DFT results

WReS3Se in P3m1
functional: DFT-PBE
total magnetic moment per atom: 0.0 μB per atom

NiFeB2 in Amm2
functional: DFT-PBEsol
total magnetic moment per atom: 0.2 μB per atom

CoRuSi2 in P21, (100) surface plane, 4.6 Å film
functional: DFT (r2SCAN)
total magnetic moment per atom: 0.3 μB per atom

rutile MoO2 in P42/mnm
functional: DFT-PBEsol
total magnetic moment per atom: 0.6 μB per atom